Computed values

the ZnS0.1875Te0.8125/ZnSe0.3125Te0.6875 heterojunction (substrate: ZnS0.1875Te0.8125(001)) was studied in HSE06 + SOC, where its ΔEc (ZnSe0.3125Te0.6875 relative to ZnS0.1875Te0.8125) equals -0.039 eV, its ΔEv (ZnS0.1875Te0.8125 relative to ZnSe0.3125Te0.6875) equals 0.023 eV, its calculated bandgap of ZnS0.1875Te0.8125 equals 1.882 eV and its calculated bandgap of ZnSe0.3125Te0.6875 equals 1.866 eV.

Within HSE06 + SOC, the Cd0.625Mg0.375S/MgS0.8125Se0.1875 heterojunction (substrate: GaAs(110)) is found to have a ΔEc (MgS0.8125Se0.1875 relative to Cd0.625Mg0.375S) of 0.891 eV, a ΔEv (Cd0.625Mg0.375S relative to MgS0.8125Se0.1875) of 0.412 eV, a calculated bandgap of Cd0.625Mg0.375S of 2.813 eV and a calculated bandgap of MgS0.8125Se0.1875 of 4.115 eV.

the Al0.75Ga0.25As0.5625Sb0.4375/In0.4375Al0.375Ga0.1875As heterojunction (substrate: InP(001)) was studied in HSE06 + SOC, where its ΔEc (In0.4375Al0.375Ga0.1875As relative to Al0.75Ga0.25As0.5625Sb0.4375) equals -0.565 eV, its ΔEv (Al0.75Ga0.25As0.5625Sb0.4375 relative to In0.4375Al0.375Ga0.1875As) equals 0.221 eV, its calculated bandgap of Al0.75Ga0.25As0.5625Sb0.4375 equals 1.544 eV and its calculated bandgap of In0.4375Al0.375Ga0.1875As equals 1.199 eV.

the Al0.375Ga0.625N/Al0.75Ga0.25N heterojunction (substrate: Al0.5625Ga0.4375N(0001)) was studied in HSE06 + SOC, where its ΔEc (Al0.75Ga0.25N relative to Al0.375Ga0.625N) equals 0.505 eV, its calculated bandgap of Al0.375Ga0.625N equals 4.073 eV and its calculated bandgap of Al0.75Ga0.25N equals 4.826 eV.

Within HSE06 + SOC, InAs/In0.1875Al0.8125Sb on GaSb(001) is found to have a ΔEc (In0.1875Al0.8125Sb relative to InAs) of 1.385 eV, a ΔEv (InAs relative to In0.1875Al0.8125Sb) of -0.340 eV, a calculated bandgap of InAs of 0.263 eV and a calculated bandgap of In0.1875Al0.8125Sb of 1.307 eV.

MgS/Cd0.375Mg0.625S on GaAs(110) was studied in HSE06 + SOC, where its ΔEc (Cd0.375Mg0.625S relative to MgS) equals -0.667 eV, its ΔEv (MgS relative to Cd0.375Mg0.625S) equals -0.490 eV, its calculated bandgap of MgS equals 4.532 eV and its calculated bandgap of Cd0.375Mg0.625S equals 3.375 eV.

the GaAs/In0.375Al0.625As0.125P0.875 heterojunction (substrate: GaAs(001)) was studied in HSE06 + SOC, where its ΔEc (In0.375Al0.625As0.125P0.875 relative to GaAs) equals 0.085 eV, its ΔEv (GaAs relative to In0.375Al0.625As0.125P0.875) equals 0.725 eV, its calculated bandgap of GaAs equals 1.304 eV and its calculated bandgap of In0.375Al0.625As0.125P0.875 equals 2.114 eV.

the Si0.75Ge0.25/Si0.96875Sn0.03125 heterojunction (substrate: Si(110)) was studied in HSE06 + SOC, where its ΔEc (Si0.96875Sn0.03125 relative to Si0.75Ge0.25) equals -0.089 eV, its ΔEv (Si0.75Ge0.25 relative to Si0.96875Sn0.03125) equals 0.130 eV, its calculated bandgap of Si0.75Ge0.25 equals 0.907 eV and its calculated bandgap of Si0.96875Sn0.03125 equals 0.948 eV.

Within HSE06 + SOC, In0.8125Ga0.1875P/In0.75Al0.25P on InP(001) is found to have a ΔEc (In0.75Al0.25P relative to In0.8125Ga0.1875P) of 0.274 eV, a ΔEv (In0.8125Ga0.1875P relative to In0.75Al0.25P) of 0.116 eV, a calculated bandgap of In0.8125Ga0.1875P of 1.368 eV and a calculated bandgap of In0.75Al0.25P of 1.759 eV.

the Ge/ZnSe0.75Te0.25 heterojunction (substrate: Ge(110)) was studied in HSE06 + SOC (remark: this method failed a lab check: barrier for electrons), where its ΔEc (ZnSe0.75Te0.25 relative to Ge) equals 0.147 eV.

Within HSE06 + SOC, the ZnSe0.375Te0.625/Hg0.5625Cd0.4375S heterojunction (substrate: CdS0.4375Se0.5625(001)) is found to have a ΔEc (Hg0.5625Cd0.4375S relative to ZnSe0.375Te0.625) of -1.463 eV, a ΔEv (ZnSe0.375Te0.625 relative to Hg0.5625Cd0.4375S) of 0.645 eV, a calculated bandgap of ZnSe0.375Te0.625 of 1.776 eV and a calculated bandgap of Hg0.5625Cd0.4375S of 0.959 eV.

the ZnS0.375Se0.25Te0.375/Zn0.6875Cd0.3125S0.625Se0.375 heterojunction (substrate: GaAs(001)) was studied in HSE06 + SOC, where its ΔEc (Zn0.6875Cd0.3125S0.625Se0.375 relative to ZnS0.375Se0.25Te0.375) equals -0.526 eV, its ΔEv (ZnS0.375Se0.25Te0.375 relative to Zn0.6875Cd0.3125S0.625Se0.375) equals 0.818 eV, its calculated bandgap of ZnS0.375Se0.25Te0.375 equals 2.058 eV and its calculated bandgap of Zn0.6875Cd0.3125S0.625Se0.375 equals 2.350 eV.